Calculated properties

V₃Fe₅Zn₂ intermetallic (Cmmm, No. 65); r2SCAN; E_f -0.04 eV per atom
Ga2SiO3 (Cmc21); r2SCAN; E_f -1.91 eV per atom